Simulation summary

Ge2SSe, sheet, +1% biaxial strain in its plane
functional: SevenNet-l3i5 (machine-learned potential)
remark: without LO-TO splitting
top optical phonon: 267 cm⁻¹